Y$_4$SiSeS$_2$ [P2/m] by DFT (r2SCAN) → lattice parameter a 6.923 Å, cell parameter along the b axis 4.015 Å, cell length c 7.003 Å
Pt3Ge2 [Cmcm], Re substituting for Pt (10-fold site), 1 in 18 by DFT (r2SCAN) → lattice parameter a 3.496 Å, cell parameter along the b axis 12.17 Å, cell length c 7.600 Å, average distance from the impurity site to the 10 nearest atoms 2.730 Å, ΔV$_{atom}$/V$_{atom}$ -0.255 %